First-principles data

[DFT-LDA] brunogeierite (iron orthogermanate): ρ_calc = 5.854 g/cm³, avg. NN distance rNN = 1.860 Å, lattice parameter a = 8.260 Å, average distance from Ge to its 4 nearest neighbors = 1.775 Å; vs experimental value: density 5.51 g/cm³ (spinel, calculated from cell), a = 8.411 Å (spinel, normal spinel)